Simulation summary

- Zr4Al3 [P6/mmm]: r2SCAN+SOC (remark: not checked against measurements) EPC constant λ 0.300, λ_tr (∥ a) 0.297, λ_tr,c 0.336, Allen-Dynes logarithmic average phonon frequency 19.9 meV